DFT results

MACE-MPA-0+D3(BJ) (machine-learned potential) predicts that a sheet of ordered W0.75Mo0.25S2 in #6 (layer count 2) has a cleavage energy Ecl of 0.50 J/m².

hybrid DFT (HSE06) predicts that Cd3SSe4Zn2 in #160 has a mean atomic volume of 25.9 Å³/atom.

BEEF-vdW gives a neutral Ta vacancy in ZrTa2Ir9 in P4/mmm (24-atom cell, from the pure elements) a defect formation enthalpy ΔHf of 5.33 eV.

hybrid DFT (HSE06) gives LuO4W in #15 (remark: doubtful: it includes the strain energy of another functional's geometry) a formation enthalpy of -2.68 eV/atom.

hybrid DFT (HSE06) predicts that CuGaOS(110) in #14 (8.9 Å thick film) has a calculated band gap of 2.37 eV.

MACE-MPA-0 (machine-learned potential) gives CoSnTcTi in #216 a formation enthalpy of -0.30 eV/atom.

hybrid DFT (HSE06) gives Fe substituting for Co in CoPt3 in P-6m2 (1 in 9) a mean density of states in a window of roughly ±0.4 eV centred on EF of 0.510 states/eV per atom, a spin polarisation near the Fermi level of -16.86 %, a net spin magnetic moment per cell of 28.96 Bohr magnetons and a largest on-site spin moment of 3.691 Bohr magnetons.

r²SCAN+SOC predicts that cerium monosilicide (CeSi) in #62 has a mean density of states in a window of roughly ±0.2 eV centred on EF of 2.186 states/eV per atom, a largest on-site spin moment of 0.790 Bohr magnetons and a maximum absolute local orbital moment of 0.288 Bohr magnetons.

hybrid DFT (HSE06) predicts that a selenium atom occupying a tellurium lattice site (next to 1 Be and 3 Zn) in BeTe2Zn in #31 (1 of 16 replaced) has a calculated largest Eg near the Fermi energy of 2.690 eV and a calculated highest occupied to lowest unoccupied eigenvalue gap of 2.690 eV.

SevenNet-l3i5 (machine-learned potential) gives a nickel atom occupying an aluminum lattice site (5-fold site) in Ag2Al3La2 in #12 (1 of 12 replaced) a substitution energy E_sub of 0.23 eV.

WC gives Au3Cu(311) in #221 (4.8 Å thick film) a mean density of states in a window of roughly ±0.2 eV centred on EF of 0.271 states/eV per atom.

HSEsol predicts that H4Al2Si2O9 in P1 has a calculated band gap of 6.94 eV.

DFT (r2SCAN) gives Fe2Ir(100) in #12 (8.3 Å thick film) a magnetic moment per atom of 2.34 μB/atom.

DFT (PBEsol) gives a copper atom occupying a nickel lattice site in Li2NiO3 in #12 (1 of 8 replaced) a net spin magnetic moment per cell of 1 Bohr magnetons and a largest on-site spin moment of 0.399 Bohr magnetons.

DFT (r2SCAN) gives Li6Nb2PO6 in P1 (middle pair) (remark: doubtful) a defect–defect interaction energy (negative if attractive) of -0.402 eV.

DFT (PBEsol) gives Ba2HgPSb in #11 a bulk modulus K of 31 GPa.